Calculations on valence-band holes in plumboselite (Pb3O2(SeO3)) with HSE06 + SOC yield a Seebeck coefficient at 600 K and a carrier concentration of 1e+18 cm⁻³ of 700 uV/K, a Seebeck coefficient at 600 K and a carrier concentration of 1e+19 cm⁻³ of 502 uV/K, a Seebeck coefficient at 600 K and a carrier concentration of 1e+20 cm⁻³ of 306 uV/K and a Seebeck coefficient at 600 K and a carrier concentration of 1e+21 cm⁻³ of 128 uV/K.

Calculations on valence-band holes in ilmenite-type lithium metaniobate with r²SCAN + SOC yield a Seebeck coefficient at 600 K and a carrier concentration of 1e+18 cm⁻³ of 829 uV/K, a Seebeck coefficient at 600 K and a carrier concentration of 1e+19 cm⁻³ of 630 uV/K, a Seebeck coefficient at 600 K and a carrier concentration of 1e+20 cm⁻³ of 432 uV/K and a Seebeck coefficient at 600 K and a carrier concentration of 1e+21 cm⁻³ of 236 uV/K.

With HSE, we obtain for electrons as charge carriers in neodymium aluminum oxide perovskite (#167) a Seebeck coefficient at 600 K and a carrier concentration of 1e+18 cm⁻³ of -620 uV/K, a Seebeck coefficient at 600 K and a carrier concentration of 1e+19 cm⁻³ of -422 uV/K, a Seebeck coefficient at 600 K and a carrier concentration of 1e+20 cm⁻³ of -228 uV/K and a Seebeck coefficient at 600 K and a carrier concentration of 1e+21 cm⁻³ of -71 uV/K.

With HSE06 + SOC, we obtain for electrons as charge carriers in KZn2(BO3)Br2 (#155) a Seebeck coefficient at 600 K and a carrier concentration of 1e+18 cm⁻³ of -476 uV/K, a Seebeck coefficient at 600 K and a carrier concentration of 1e+19 cm⁻³ of -282 uV/K and a Seebeck coefficient at 600 K and a carrier concentration of 1e+20 cm⁻³ of -112 uV/K.

Calculations on holes in BaAg2SiSeS3 (P1) with r²SCAN + SOC yield a Seebeck coefficient at 600 K and a carrier concentration of 1e+18 cm⁻³ of 485 uV/K, a Seebeck coefficient at 600 K and a carrier concentration of 1e+19 cm⁻³ of 290 uV/K and a Seebeck coefficient at 600 K and a carrier concentration of 1e+20 cm⁻³ of 120 uV/K.

Calculations on electrons in MgZn2Te3 (Cc) with r²SCAN + SOC yield a Seebeck coefficient at 600 K and a carrier concentration of 1e+18 cm⁻³ of -350 uV/K, a Seebeck coefficient at 600 K and a carrier concentration of 1e+19 cm⁻³ of -173 uV/K and a Seebeck coefficient at 600 K and a carrier concentration of 1e+20 cm⁻³ of -114 uV/K.

With r²SCAN + SOC, we obtain for holes in NaMgH3 (Pnma) a Seebeck coefficient at 600 K and a carrier concentration of 1e+18 cm⁻³ of 656 uV/K, a Seebeck coefficient at 600 K and a carrier concentration of 1e+19 cm⁻³ of 459 uV/K, a Seebeck coefficient at 600 K and a carrier concentration of 1e+20 cm⁻³ of 271 uV/K and a Seebeck coefficient at 600 K and a carrier concentration of 1e+21 cm⁻³ of 142 uV/K.

With r²SCAN + SOC, we obtain for valence-band holes in pyrite-type magnesium ditelluride a Seebeck coefficient at 600 K and a carrier concentration of 1e+18 cm⁻³ of 679 uV/K, a Seebeck coefficient at 600 K and a carrier concentration of 1e+19 cm⁻³ of 480 uV/K, a Seebeck coefficient at 600 K and a carrier concentration of 1e+20 cm⁻³ of 283 uV/K and a Seebeck coefficient at 600 K and a carrier concentration of 1e+21 cm⁻³ of 98 uV/K.

With HSE06 + SOC, we obtain for valence-band holes in diantimony trisulfide (#166) a Seebeck coefficient at 600 K and a carrier concentration of 1e+18 cm⁻³ of 633 uV/K, a Seebeck coefficient at 600 K and a carrier concentration of 1e+19 cm⁻³ of 441 uV/K, a Seebeck coefficient at 600 K and a carrier concentration of 1e+20 cm⁻³ of 264 uV/K and a Seebeck coefficient at 600 K and a carrier concentration of 1e+21 cm⁻³ of 117 uV/K.

With r²SCAN + SOC, we obtain for electrons as charge carriers in NaGaGe2O6 (#15) a Seebeck coefficient at 600 K and a carrier concentration of 1e+18 cm⁻³ of -445 uV/K, a Seebeck coefficient at 600 K and a carrier concentration of 1e+19 cm⁻³ of -252 uV/K and a Seebeck coefficient at 600 K and a carrier concentration of 1e+20 cm⁻³ of -92 uV/K.

With HSE06 + SOC, we obtain for valence-band holes in sodium indium double tungstate (#13) a Seebeck coefficient at 600 K and a carrier concentration of 1e+18 cm⁻³ of 775 uV/K, a Seebeck coefficient at 600 K and a carrier concentration of 1e+19 cm⁻³ of 576 uV/K, a Seebeck coefficient at 600 K and a carrier concentration of 1e+20 cm⁻³ of 378 uV/K and a Seebeck coefficient at 600 K and a carrier concentration of 1e+21 cm⁻³ of 183 uV/K.

With r²SCAN + SOC, we obtain for electrons in Ag9BS6 (P1) (remark: The undoped crystal's own electrons and holes change the coefficient by 10 μV/K or more up to 10¹⁸ per cm³ at 900 K, and the second set's often at heavier doping and lower temperature too. Those values hang on the gap, and on giving electrons and holes the same relaxation time. r2SCAN usually makes a gap too narrow. HSE06 gives these bands a gap of 1.17 eV) a Seebeck coefficient at 600 K and a carrier concentration of 1e+18 cm⁻³ of -360 uV/K, a Seebeck coefficient at 600 K and a carrier concentration of 1e+19 cm⁻³ of -178 uV/K and a Seebeck coefficient at 600 K and a carrier concentration of 1e+20 cm⁻³ of -60 uV/K.